DFT results

- Al4NP2As [R3m]: LDA minimum optical phonon frequency ω_min at the Γ point (imaginary modes negative) 69.49 1/cm
- ordered Sr0.25Ca0.75S [P4/mmm]: PET-OMat-S (machine-learned potential) minimum optical phonon frequency ω_min at the Γ point (imaginary modes negative) 74.11 1/cm, isotropic average of the lattice thermal conductivity tensor at room temperature 8.915 W/(m·K), lattice thermal conductivity perpendicular to the c axis at room temperature 9.987 W/(m·K), phonon thermal conductivity along the c-axis at room temperature 6.771 W/(m·K), average lattice thermal conductivity of the isotopically pure crystal at room temperature 9.111 W/(m·K)
- Nb5Ni [Cmmm], (001)-plane biaxial strain: -1%: r2SCAN minimum optical phonon frequency ω_min at the Γ point (imaginary modes negative) 92.25 1/cm
- CdSn2Te2Se [C2]: PET-OMat-S (machine-learned potential) minimum optical phonon frequency ω_min at the Γ point (imaginary modes negative) -46.23 1/cm
- CoAlGe [P4/nmm], +2% biaxial strain in the (110) plane, other dimensions held: PBEsol minimum optical phonon frequency ω_min at the Γ point (imaginary modes negative) 133.6 1/cm
- aluminium orthovanadate (AlVO4) [F-43m]: LDA minimum optical phonon frequency ω_min at the Γ point (imaginary modes negative) -46.61 1/cm
- NaAu2Cl3 [I4/mmm]: PBEsol minimum optical phonon frequency ω_min at the Γ point (imaginary modes negative) -47.51 1/cm
- Lu3GaC2F4 [Cm]: PET-MAD-S 1.6 (machine-learned potential) minimum optical phonon frequency ω_min at the Γ point (imaginary modes negative) -68.37 1/cm
- ZrSnPtS6 [P3m1], shear strain of +2.25% between the [11-20] and [1-100] directions: r2SCAN+D3(BJ) minimum optical phonon frequency ω_min at the Γ point (imaginary modes negative) 24.28 1/cm
- SnGe5 [P3m1], at 3 GPa: LDA minimum optical phonon frequency ω_min at the Γ point (imaginary modes negative) 46.42 1/cm
- Na2Al2OSe3 [C2]: HSE06 minimum optical phonon frequency ω_min at the Γ point (imaginary modes negative) 61.59 1/cm
- BaCaMg [I4mm]: r2SCAN minimum optical phonon frequency ω_min at the Γ point (imaginary modes negative) 87.75 1/cm
- CdGaAlSe3Te [P1]: MACE-MPA-0 (machine-learned potential) minimum optical phonon frequency ω_min at the Γ point (imaginary modes negative) 57.06 1/cm
- Hf2IrAg [P4/mmm]: PBEsol minimum optical phonon frequency ω_min at the Γ point (imaginary modes negative) -58.24 1/cm
- TiSiC2 [P3m1], at 9 GPa: PBEsol minimum optical phonon frequency ω_min at the Γ point (imaginary modes negative) 212.9 1/cm, isotropic average of the lattice thermal conductivity tensor at room temperature 82.33 W/(m·K), lattice thermal conductivity perpendicular to the c axis at room temperature 96.62 W/(m·K), phonon thermal conductivity along the c-axis at room temperature 53.75 W/(m·K), average lattice thermal conductivity of the isotopically pure crystal at room temperature 87.36 W/(m·K)
- Si2CN4 [Aea2], (001)-plane biaxial strain: +1%: r2SCAN+D4 minimum optical phonon frequency ω_min at the Γ point (imaginary modes negative) 114.3 1/cm, orientationally averaged electronic relative permittivity εr,∞ 3.354, polarization-averaged long-wavelength refractive index 1.831
- ordered Mg0.75Zn0.25O [Pm]: r2SCAN minimum optical phonon frequency ω_min at the Γ point (imaginary modes negative) 122.1 1/cm, orientationally averaged electronic relative permittivity εr,∞ 3.091, polarization-averaged long-wavelength refractive index 1.758
- CGe5Si2 [Pmm2]: PET-OMat-S (machine-learned potential) minimum optical phonon frequency ω_min at the Γ point (imaginary modes negative) 76.48 1/cm
- Ta3Mo3Al2C4 [P-3m1]: PET-OMat-S (machine-learned potential) minimum optical phonon frequency ω_min at the Γ point (imaginary modes negative) 50.25 1/cm
- SnGe4Si [Imm2], at 4.5 GPa: LDA minimum optical phonon frequency ω_min at the Γ point (imaginary modes negative) 57.96 1/cm
- Hf2Nb3Pt [R-3m]: HSE06 minimum optical phonon frequency ω_min at the Γ point (imaginary modes negative) 92.95 1/cm
- Pt2Cu3 [R-3m], (0001) biaxial strain, ε∥ = +2.4%, ε⊥ = 0: MEAM (force field) minimum optical phonon frequency ω_min at the Γ point (imaginary modes negative) 42.02 1/cm
- Ba5Sb2OTe [P4/mmm]: PBEsol minimum optical phonon frequency ω_min at the Γ point (imaginary modes negative) -60.86 1/cm
- AgTaCl6 [R-3], (0001) biaxial strain, ε∥ = +1.5%, ε⊥ = 0: r2SCAN minimum optical phonon frequency ω_min at the Γ point (imaginary modes negative) 44.19 1/cm
- ordered AgI0.75Br0.25 [I-42m]: PBEsol minimum optical phonon frequency ω_min at the Γ point (imaginary modes negative) 24.25 1/cm
- AZTS (Ag2ZnSnS4) [I-42m], (110)-plane biaxial strain: +0.5%: HSE06 minimum optical phonon frequency ω_min at the Γ point (imaginary modes negative) 49.63 1/cm
- TiTaSb [I4/mmm], +3.6% shear strain between [001] and [110]: HSE06 minimum optical phonon frequency ω_min at the Γ point (imaginary modes negative) 97.90 1/cm
- Rb2Ag2TiSe4 [C222], on the lattice of K2Ag2TiSe4: PBEsol minimum optical phonon frequency ω_min at the Γ point (imaginary modes negative) 36.22 1/cm, orientationally averaged electronic relative permittivity εr,∞ 6.006, polarization-averaged long-wavelength refractive index 2.451
- HfO2 [P42/nmc], +3.6% shear strain between [001] and [110]: PET-MAD-S 1.6 (machine-learned potential) minimum optical phonon frequency ω_min at the Γ point (imaginary modes negative) 64.64 1/cm
- β-molybdenum digermanide, -2.4% uniaxial strain parallel to [100]: r2SCAN minimum optical phonon frequency ω_min at the Γ point (imaginary modes negative) 191.8 1/cm
- RbBaAgVSe4 [I-4]: r2SCAN minimum optical phonon frequency ω_min at the Γ point (imaginary modes negative) 24.91 1/cm
- MnAlO3 [R-3]: PET-OMat-S (machine-learned potential) (remark: not the ground state) minimum optical phonon frequency ω_min at the Γ point (imaginary modes negative) -510.1 1/cm